Relaxed structures from a DFT study of interstitial Co at the 30° Shockley partial in Ge (Fd-3m)

They can include metastable forms and reference structures, such as a clean host or a free molecule. Learned potentials proposed many of the starting structures, and made any amorphous part.

The defect in the dipole's cell (CoGe576, charge +1, net moment 2 μB), relaxed in r2SCAN:
577
Lattice="21.4749 -19.7064 0.976 20.3655 19.7064 -0.8394 0 0 16.0607" pbc="T T T"
Ge 12.513 9.425 -0.335
Ge 28.773 10.252 -0.278
Ge 17.223 6.145 -0.162
Ge 26.499 6.958 -0.186
Ge 19.524 9.418 -0.152
Ge 26.473 9.41 -0.199
Ge 14.853 10.234 -0.216
Ge 14.878 12.705 -0.191
Ge 17.279 3.685 -0.091
Ge 24.252 3.682 -0.073
Ge 24.191 6.139 -0.135
Ge 19.545 6.957 -0.135
Ge 21.844 10.233 -0.149
Ge 21.852 12.694 -0.119
Ge 17.217 13.516 -0.128
Ge 24.167 13.514 -0.149
Ge 24.206 15.973 -0.078
Ge 21.946 2.862 -0.049
Ge 17.278 15.98 -0.043
Ge 19.617 16.809 -0.026
Ge 19.746 -0.414 0.091
Ge 15.197 0.405 0.077
Ge 22.046 0.404 0.071
Ge 19.893 -2.871 0.197
Ge 12.932 -0.428 0.156
Ge 12.97 -2.9 0.288
Ge 26.897 -2.857 0.28
Ge 29.335 -6.941 0.43
Ge 32.165 0.64 0.357
Ge 10.748 -6.302 0.46
Ge 31.669 -6.081 0.531
Ge 10.74 -3.895 0.458
Ge 31.681 -3.584 0.479
Ge 8.41 -7.022 0.582
Ge 6.141 -2.891 0.697
Ge 34.079 -2.866 0.85
Ge 6.206 -0.406 0.872
Ge 3.949 0.432 0.974
Ge 41.286 -0.424 1.12
Ge 38.994 0.412 1.184
Ge 4.235 2.89 1.206
Ge 34.342 -0.432 1.263
Ge 6.603 3.692 1.281
Ge 6.65 6.159 1.372
Ge 34.564 3.771 1.484
Ge 34.59 6.207 1.539
Ge 8.998 6.944 1.583
Ge 11.347 10.273 1.644
Ge 32.313 2.867 1.747
Ge 13.711 6.138 1.748
Ge 29.962 7.01 1.68
Ge 29.943 9.448 1.701
Ge 9.599 -0.651 1.792
Ge 11.434 2.813 1.754
Ge 13.754 3.672 1.834
Ge 27.672 6.144 1.808
Ge 16.039 6.958 1.828
Ge 16.027 9.423 1.806
Ge 25.314 10.225 1.817
Ge 25.313 12.678 1.84
Ge 18.459 2.863 1.941
Ge 25.429 2.865 1.934
Ge 20.773 3.679 1.947
Ge 27.731 3.686 1.864
Ge 20.713 6.138 1.883
Ge 23.027 6.953 1.872
Ge 23.002 9.41 1.855
Ge 18.356 10.236 1.852
Ge 18.373 12.7 1.883
Ge 20.699 13.518 1.896
Ge 25.546 0.407 2.036
Ge 20.753 15.979 1.976
Ge 23.075 16.808 1.951
Ge 16.285 -0.419 2.137
Ge 23.248 -0.415 2.072
Ge 30.308 -0.327 2.099
Ge 11.747 0.386 2.136
Ge 18.586 0.406 2.096
Ge 18.762 -16.819 2.2
Ge 21.084 -15.988 2.175
Ge 21.073 -3.688 2.215
Ge 16.423 -2.877 2.229
Ge 23.387 -2.871 2.22
Ge 21.142 -13.526 2.256
Ge 16.53 -12.688 2.308
Ge 23.467 -12.706 2.269
Ge 16.531 -10.236 2.337
Ge 23.488 -10.242 2.303
Ge 18.842 -9.419 2.299
Ge 25.817 -9.426 2.349
Ge 18.818 -6.962 2.285
Ge 25.81 -6.96 2.329
Ge 21.132 -6.146 2.275
Ge 14.129 -3.71 2.294
Ge 28.111 -3.661 2.326
Ge 14.175 -6.166 2.35
Ge 28.139 -6.131 2.409
Ge 9.582 -3.008 2.432
Ge 30.435 -2.787 2.415
Ge 30.494 -10.276 2.514
Ge 11.898 -9.464 2.459
Ge 11.883 -7.024 2.48
Ge 32.839 -6.946 2.578
Ge 7.255 -6.216 2.608
Co 32.499 0.51 2.588
Ge 7.277 -3.777 2.651
Ge 35.189 -6.168 2.784
Ge 7.579 0.38 2.798
Ge 35.235 -3.702 2.872
Ge 37.595 -2.891 2.943
Ge 2.835 -0.425 2.974
Ge 0.551 0.418 3.039
Ge 37.822 -0.425 3.171
Ge 35.538 0.428 3.303
Ge 7.802 2.827 3.271
Ge 35.684 2.906 3.454
Ge 10.176 6.084 3.626
Ge 33.431 6.998 3.568
Ge 10.173 3.587 3.687
Ge 31.127 3.809 3.711
Ge 31.106 6.232 3.675
Ge 12.511 6.941 3.728
Ge 12.514 9.426 3.681
Ge 28.789 10.239 3.734
Ge 26.51 6.961 3.822
Ge 26.479 9.415 3.813
Ge 14.851 10.24 3.802
Ge 14.871 12.712 3.83
Ge 14.948 2.855 3.886
Ge 28.875 2.876 3.882
Ge 17.272 3.678 3.926
Ge 24.261 3.68 3.937
Ge 17.216 6.14 3.854
Ge 24.201 6.138 3.877
Ge 19.54 6.955 3.881
Ge 19.523 9.416 3.862
Ge 21.844 10.234 3.864
Ge 21.859 12.696 3.893
Ge 17.209 13.521 3.891
Ge 24.177 13.514 3.863
Ge 24.228 15.975 3.93
Ge 28.954 0.412 4.025
Ge 21.954 2.862 3.964
Ge 17.265 15.986 3.977
Ge 19.602 16.809 3.994
Ge 19.791 -0.414 4.095
Ge 26.673 -0.411 4.076
Ge 15.073 0.401 4.125
Ge 22.089 0.405 4.074
Ge 22.221 -16.816 4.178
Ge 17.629 -15.983 4.232
Ge 24.559 -15.985 4.196
Ge 17.596 -3.696 4.237
Ge 19.9 -2.872 4.21
Ge 12.765 -0.454 4.233
Ge 17.672 -13.524 4.301
Ge 24.623 -13.523 4.281
Ge 19.987 -12.703 4.271
Ge 26.962 -12.711 4.344
Ge 19.999 -10.242 4.304
Ge 22.318 -9.426 4.306
Ge 15.347 -6.976 4.345
Ge 22.3 -6.965 4.291
Ge 17.653 -6.152 4.293
Ge 24.622 -6.152 4.32
Ge 24.57 -3.691 4.251
Ge 12.972 -2.902 4.31
Ge 26.887 -2.861 4.29
Ge 13.068 -10.274 4.434
Ge 26.99 -10.241 4.371
Ge 15.368 -9.429 4.354
Ge 29.338 -6.944 4.445
Ge 29.328 -9.427 4.493
Ge 10.701 -6.174 4.484
Ge 31.674 -6.09 4.549
Ge 10.683 -3.71 4.489
Ge 31.682 -3.599 4.482
Ge 8.406 -7.02 4.599
Ge 6.186 -2.923 4.702
Ge 6.403 -0.456 4.818
Ge 34.065 -2.842 4.87
Ge 4.101 0.411 4.938
Ge 32.203 0.633 4.976
Ge 41.216 -0.424 5.16
Ge 38.922 0.416 5.233
Ge 4.257 2.88 5.209
Ge 34.359 -0.403 5.3
Ge 6.617 3.683 5.276
Ge 6.659 6.154 5.376
Ge 34.569 3.765 5.493
Ge 34.586 6.203 5.558
Ge 9.004 6.943 5.593
Ge 32.28 2.96 5.668
Ge 29.967 6.994 5.723
Ge 29.947 9.437 5.729
Ge 11.347 10.273 5.661
Ge 11.403 2.795 5.784
Ge 13.7 6.126 5.768
Ge 27.666 6.153 5.829
Ge 16.033 6.949 5.844
Ge 16.026 9.416 5.819
Ge 25.313 10.222 5.83
Ge 13.737 3.654 5.854
Ge 27.714 3.699 5.882
Ge 20.715 6.138 5.894
Ge 23.029 6.952 5.882
Ge 23.001 9.409 5.868
Ge 18.356 10.232 5.864
Ge 18.377 12.696 5.892
Ge 25.308 12.673 5.86
Ge 20.703 13.516 5.906
Ge 30.239 -0.37 6.019
Ge 18.463 2.863 5.952
Ge 25.42 2.865 5.956
Ge 20.776 3.68 5.957
Ge 20.763 15.978 5.981
Ge 23.086 16.81 5.955
Ge 16.321 -0.421 6.103
Ge 23.233 -0.416 6.111
Ge 18.611 0.407 6.077
Ge 25.529 0.406 6.081
Ge 18.752 -16.817 6.226
Ge 21.076 -15.986 6.197
Ge 21.07 -3.689 6.232
Ge 16.427 -2.878 6.235
Ge 23.383 -2.873 6.237
Ge 21.136 -13.525 6.274
Ge 16.527 -12.69 6.322
Ge 23.461 -12.702 6.287
Ge 23.485 -10.24 6.319
Ge 18.84 -9.421 6.316
Ge 18.815 -6.964 6.305
Ge 25.808 -6.96 6.344
Ge 21.129 -6.148 6.293
Ge 14.134 -3.715 6.314
Ge 28.103 -3.666 6.337
Ge 11.577 0.36 6.257
Ge 16.528 -10.238 6.353
Ge 11.899 -9.469 6.444
Ge 25.815 -9.426 6.366
Ge 11.886 -7.03 6.442
Ge 14.18 -6.171 6.357
Ge 28.138 -6.136 6.422
Ge 30.432 -2.806 6.414
Ge 30.496 -10.277 6.528
Ge 32.839 -6.948 6.596
Ge 7.247 -6.221 6.628
Ge 9.55 -2.998 6.579
Ge 7.255 -3.784 6.7
Ge 35.182 -6.152 6.805
Ge 35.22 -3.678 6.895
Ge 2.897 -0.422 6.927
Ge 7.397 0.418 6.918
Ge 37.584 -2.884 6.969
Ge 0.606 0.418 7.002
Ge 37.754 -0.417 7.241
Ge 9.532 -0.645 7.252
Ge 7.767 2.85 7.304
Ge 35.454 0.44 7.363
Ge 35.657 2.908 7.484
Ge 10.167 6.088 7.646
Ge 33.429 7.009 7.588
Ge 10.155 3.595 7.709
Ge 31.154 3.723 7.721
Ge 31.129 6.176 7.711
Ge 12.506 6.94 7.744
Ge 12.514 9.423 7.695
Ge 28.776 10.245 7.742
Ge 26.498 6.961 7.84
Ge 26.473 9.412 7.829
Ge 14.853 10.236 7.813
Ge 14.879 12.708 7.835
Ge 14.963 2.854 7.898
Ge 28.871 2.891 7.893
Ge 17.28 3.684 7.938
Ge 17.224 6.143 7.866
Ge 24.191 6.139 7.893
Ge 19.546 6.956 7.894
Ge 19.525 9.417 7.876
Ge 21.845 10.232 7.879
Ge 21.853 12.693 7.908
Ge 17.219 13.516 7.9
Ge 24.168 13.513 7.879
Ge 24.209 15.972 7.949
Ge 29.036 0.438 7.994
Ge 21.943 2.861 7.98
Ge 24.249 3.683 7.953
Ge 17.282 15.979 7.981
Ge 19.622 16.808 8.002
Ge 19.746 -0.416 8.118
Ge 26.74 -0.409 8.084
Ge 15.198 0.405 8.107
Ge 22.046 0.403 8.095
Ge 22.236 -16.816 8.184
Ge 24.572 -15.988 8.199
Ge 19.892 -2.872 8.227
Ge 12.933 -0.429 8.186
Ge 17.612 -15.985 8.253
Ge 17.663 -13.525 8.32
Ge 24.629 -13.525 8.288
Ge 19.981 -12.705 8.289
Ge 19.998 -10.244 8.32
Ge 22.318 -9.425 8.323
Ge 22.303 -6.964 8.307
Ge 17.643 -6.151 8.31
Ge 24.625 -6.149 8.335
Ge 17.588 -3.692 8.254
Ge 24.57 -3.688 8.265
Ge 12.97 -2.901 8.318
Ge 26.892 -2.863 8.305
Ge 26.969 -12.72 8.354
Ge 26.991 -10.247 8.384
Ge 15.363 -9.431 8.372
Ge 15.336 -6.978 8.364
Ge 13.051 -10.249 8.452
Ge 29.327 -9.431 8.507
Ge 29.331 -6.947 8.461
Ge 10.748 -6.304 8.489
Ge 10.74 -3.896 8.487
Ge 31.666 -3.597 8.504
Ge 8.411 -7.027 8.607
Ge 31.667 -6.091 8.564
Ge 6.143 -2.891 8.725
Ge 34.038 -2.829 8.905
Ge 6.209 -0.406 8.896
Ge 3.954 0.433 8.997
Ge 41.303 -0.426 9.141
Ge 39.018 0.415 9.203
Ge 4.237 2.89 9.235
Ge 6.604 3.692 9.31
Ge 34.258 -0.38 9.373
Ge 6.651 6.159 9.402
Ge 34.564 3.763 9.533
Ge 34.584 6.203 9.577
Ge 8.999 6.944 9.613
Ge 29.953 7.022 9.712
Ge 29.94 9.458 9.73
Ge 11.349 10.27 9.674
Ge 9.599 -0.651 9.821
Ge 11.434 2.812 9.784
Ge 32.256 3.003 9.764
Ge 13.711 6.137 9.778
Ge 27.664 6.156 9.841
Ge 16.03 9.419 9.832
Ge 25.315 10.226 9.846
Ge 13.755 3.671 9.864
Ge 27.712 3.702 9.903
Ge 20.713 6.138 9.912
Ge 16.041 6.955 9.856
Ge 23.028 6.953 9.901
Ge 23.002 9.41 9.885
Ge 18.358 10.233 9.88
Ge 18.377 12.696 9.909
Ge 25.313 12.678 9.87
Ge 20.702 13.515 9.924
Ge 18.459 2.863 9.971
Ge 25.417 2.869 9.966
Ge 20.773 3.679 9.977
Ge 20.76 15.976 10.002
Ge 23.08 16.807 9.979
Ge 23.237 -0.416 10.101
Ge 30.093 -0.388 10.065
Ge 18.587 0.406 10.125
Ge 25.53 0.41 10.063
Ge 18.768 -16.818 10.231
Ge 21.088 -15.986 10.205
Ge 21.07 -3.689 10.245
Ge 16.286 -0.419 10.167
Ge 11.747 0.385 10.166
Ge 21.143 -13.526 10.286
Ge 16.526 -12.69 10.343
Ge 23.468 -12.707 10.299
Ge 23.486 -10.244 10.333
Ge 18.839 -9.421 10.329
Ge 18.816 -6.964 10.316
Ge 21.129 -6.148 10.305
Ge 14.129 -3.71 10.324
Ge 16.423 -2.877 10.259
Ge 23.382 -2.872 10.251
Ge 16.528 -10.238 10.369
Ge 25.815 -9.43 10.38
Ge 25.804 -6.965 10.36
Ge 14.174 -6.166 10.38
Ge 28.132 -6.143 10.441
Ge 28.088 -3.676 10.358
Ge 30.409 -2.816 10.438
Ge 32.248 0.649 10.404
Ge 30.495 -10.276 10.545
Ge 11.897 -9.462 10.491
Ge 11.882 -7.022 10.511
Ge 9.582 -3.007 10.461
Ge 32.843 -6.95 10.606
Ge 7.255 -6.216 10.634
Ge 7.277 -3.776 10.679
Ge 35.192 -6.164 10.809
Ge 7.577 0.379 10.828
Ge 35.238 -3.696 10.894
Ge 37.608 -2.897 10.971
Ge 2.85 -0.426 10.998
Ge 0.572 0.418 11.058
Ge 37.891 -0.438 11.197
Ge 35.626 0.393 11.304
Ge 7.802 2.826 11.301
Ge 35.697 2.878 11.489
Ge 33.431 7.005 11.606
Ge 10.172 3.587 11.717
Ge 31.106 3.882 11.741
Ge 10.176 6.083 11.657
Ge 31.09 6.289 11.726
Ge 12.515 9.423 11.711
Ge 12.511 6.939 11.758
Ge 26.477 9.419 11.845
Ge 14.854 10.233 11.827
Ge 28.785 10.248 11.764
Ge 14.878 12.702 11.85
Ge 14.949 2.855 11.916
Ge 28.871 2.888 11.906
Ge 17.217 6.14 11.884
Ge 24.198 6.141 11.909
Ge 19.54 6.955 11.911
Ge 26.506 6.966 11.858
Ge 19.524 9.417 11.892
Ge 21.845 10.233 11.895
Ge 21.859 12.695 11.923
Ge 17.216 13.512 11.918
Ge 24.178 13.515 11.894
Ge 28.895 0.415 12.032
Ge 21.952 2.864 11.997
Ge 17.272 3.678 11.956
Ge 24.259 3.683 11.973
Ge 17.277 15.974 12.001
Ge 24.228 15.976 11.961
Ge 19.612 16.806 12.02
Ge 19.789 -0.413 12.126
Ge 26.63 -0.412 12.114
Ge 22.086 0.406 12.106
Ge 22.228 -16.815 12.205
Ge 24.564 -15.984 12.225
Ge 19.899 -2.871 12.242
Ge 15.074 0.402 12.155
Ge 17.633 -15.985 12.26
Ge 17.673 -13.525 12.332
Ge 24.626 -13.522 12.311
Ge 19.988 -12.704 12.301
Ge 19.998 -10.242 12.334
Ge 22.318 -9.426 12.337
Ge 22.298 -6.965 12.322
Ge 17.654 -6.151 12.324
Ge 17.596 -3.695 12.268
Ge 24.564 -3.693 12.282
Ge 12.972 -2.901 12.34
Ge 26.879 -2.86 12.325
Ge 12.765 -0.453 12.263
Ge 26.964 -12.71 12.375
Ge 26.991 -10.24 12.402
Ge 15.369 -9.425 12.386
Ge 15.347 -6.972 12.376
Ge 24.62 -6.152 12.351
Ge 13.069 -10.267 12.467
Ge 29.329 -9.427 12.524
Ge 29.337 -6.943 12.476
Ge 10.7 -6.17 12.514
Ge 10.682 -3.708 12.52
Ge 31.687 -3.597 12.514
Ge 8.403 -7.013 12.628
Ge 31.676 -6.091 12.574
Ge 6.187 -2.924 12.732
Ge 34.08 -2.855 12.901
Ge 6.404 -0.456 12.85
Ge 4.101 0.41 12.971
Ge 32.292 0.638 12.976
Ge 41.259 -0.429 13.182
Ge 38.982 0.415 13.246
Ge 4.258 2.879 13.24
Ge 34.446 -0.422 13.291
Ge 6.618 3.683 13.307
Ge 6.66 6.154 13.407
Ge 34.583 3.76 13.518
Ge 34.593 6.201 13.589
Ge 9.004 6.943 13.623
Ge 32.278 2.997 13.666
Ge 11.348 10.274 13.69
Ge 11.403 2.795 13.815
Ge 13.7 6.126 13.798
Ge 29.952 7.027 13.766
Ge 16.026 9.416 13.849
Ge 29.94 9.462 13.764
Ge 13.737 3.653 13.885
Ge 27.725 3.697 13.923
Ge 20.714 6.139 13.926
Ge 27.664 6.154 13.862
Ge 16.033 6.949 13.875
Ge 23.028 6.953 13.915
Ge 23.001 9.41 13.9
Ge 18.356 10.23 13.896
Ge 25.312 10.224 13.864
Ge 18.378 12.695 13.926
Ge 25.307 12.675 13.893
Ge 20.704 13.516 13.938
Ge 30.227 -0.357 13.976
Ge 18.463 2.865 13.984
Ge 25.425 2.868 13.991
Ge 20.775 3.68 13.99
Ge 20.762 15.977 14.014
Ge 23.086 16.809 13.987
Ge 16.321 -0.42 14.134
Ge 23.225 -0.415 14.145
Ge 18.611 0.408 14.11
Ge 25.518 0.41 14.126
Ge 21.084 -15.983 14.225
Ge 18.763 -16.818 14.251
Ge 21.141 -13.523 14.303
Ge 23.465 -12.7 14.317
Ge 23.488 -10.237 14.349
Ge 18.841 -9.42 14.346
Ge 18.816 -6.963 14.336
Ge 21.129 -6.147 14.324
Ge 14.135 -3.712 14.345
Ge 21.07 -3.688 14.263
Ge 16.427 -2.877 14.266
Ge 23.382 -2.872 14.27
Ge 11.575 0.36 14.288
Ge 16.531 -12.688 14.352
Ge 16.53 -10.235 14.384
Ge 25.818 -9.422 14.397
Ge 25.812 -6.955 14.374
Ge 14.18 -6.167 14.388
Ge 28.109 -3.653 14.369
Ge 30.443 -2.794 14.441
Ge 11.898 -9.462 14.476
Ge 11.886 -7.025 14.473
Ge 28.143 -6.126 14.452
Ge 30.496 -10.277 14.559
Ge 32.84 -6.946 14.625
Ge 9.55 -2.997 14.611
Ge 7.246 -6.22 14.661
Ge 7.254 -3.783 14.732
Ge 35.192 -6.175 14.825
Ge 35.242 -3.713 14.912
Ge 37.6 -2.896 14.989
Ge 2.898 -0.422 14.964
Ge 0.607 0.417 15.042
Ge 7.395 0.418 14.952
Ge 37.819 -0.43 15.229
Ge 9.531 -0.645 15.285
Ge 7.766 2.85 15.336
Ge 35.537 0.414 15.358
Ge 35.667 2.893 15.51
Ge 33.432 7.017 15.615
Ge 10.155 3.594 15.74
Ge 10.167 6.088 15.676
Ge 31.132 6.187 15.727
Ge 31.194 3.735 15.786
Ge 12.505 6.941 15.775
Ge 14.963 2.855 15.929
Ge 28.907 2.873 15.917
Ge 26.753 -0.405 16.114
Ge 29.077 0.412 16.058
Ge 22.237 -16.816 16.215
Ge 24.573 -15.988 16.23
Ge 17.617 -15.987 16.276
Ge 17.667 -13.526 16.347
Ge 24.63 -13.525 16.319
Ge 19.984 -12.705 16.319
Ge 20 -10.243 16.35
Ge 22.305 -6.963 16.337
Ge 17.644 -6.148 16.341
Ge 17.589 -3.69 16.284
Ge 24.576 -3.686 16.296
Ge 26.97 -12.718 16.385
Ge 26.993 -10.245 16.415
Ge 15.366 -9.426 16.401
Ge 22.32 -9.424 16.353
Ge 15.337 -6.974 16.394
Ge 24.628 -6.147 16.366
Ge 13.055 -10.243 16.48
Ge 29.329 -9.427 16.537
